DFT results

r2SCAN-L predicts that an antimony-for-phosphorus substitution (8-fold site) in MgY$_2$Rh$_4$P$_3$ [C222] (substituted fraction x = 1/9) (remark: doubtful: it includes the strain energy of another functional's geometry) has an energy of substitution of 0.32 eV. HSE predicts that a titanium-for-scandium substitution in ScPt$_2$Zn$_3$ [P6/mmm] (substituted fraction x = 1/6) (remark: doubtful: it includes the strain energy of another functional's geometry) has an energy of substitution of 1.07 eV. GGA-PBEsol gives a lithium-for-silver substitution (next to 8 Ag and 4 Zn) in Ag$_4$Zn [C2/m] (substituted fraction x = 1/28) an energy of substitution of -0.49 eV. GGA-PBEsol gives a tungsten-for-tantalum substitution in TaNbCo$_3$Cu [R3m] (substituted fraction x = 1/4) an energy of substitution of 0.71 eV. GGA-PBEsol predicts that a zinc-for-platinum substitution in NbMo$_5$Pt$_2$ [P$\bar{4}$m2] (substituted fraction x = 1/8) has an energy of substitution of 0.60 eV. BEEF-vdW predicts that a ruthenium-for-iron substitution in SrSc$_2$FeO$_6$ [R$\bar{3}$] (substituted fraction x = 1/4) (remark: doubtful: it includes the strain energy of another functional's geometry) has an energy of substitution of 1.58 eV. PET-OMAD-S (machine-learned potential) gives a hafnium-for-tantalum substitution (12-fold site) in Ta$_7$Cu$_6$ [R$\bar{3}$m] (substituted fraction x = 1/28) an energy of substitution of 0.05 eV. HSE predicts that Sr substituting for K in CsKSb3 [Fmmm] (1 in 6) (remark: doubtful: it includes the strain energy of another functional's geometry) has an energy of substitution of -0.72 eV.